Simulation summary

crystal; symmetry; functional; result
RbYCu2Sb2; P-3m1; r2SCAN+rVV10; "interband ε2 at 0.5 eV 0.99; interband ε2 at 0.75 eV 0.15; interband ε2 at 1 eV 1.0; interband ε2 at 1.25 eV 2.5; interband ε2 at 1.5 eV 5.1; interband ε2 at 2 eV 15"
Zr2NiN; Cmcm; DFT-r2SCAN; "interband ε2 at 3 eV 14; interband ε2 at 5 eV 9.2"
Y2Au2Ga3; C2/m; DFT-r2SCAN; "interband ε2 at 0.5 eV 66; interband ε2 at 0.75 eV 53; interband ε2 at 1 eV 39; interband ε2 at 1.25 eV 33; interband ε2 at 1.5 eV 26; interband ε2 at 2 eV 19"
Ba2InGa3Sn4; P-4m2; DFT-r2SCAN; "interband ε2 at 0.5 eV 48; interband ε2 at 0.75 eV 23; interband ε2 at 1 eV 20; interband ε2 at 1.25 eV 17; interband ε2 at 1.5 eV 21; interband ε2 at 2 eV 26"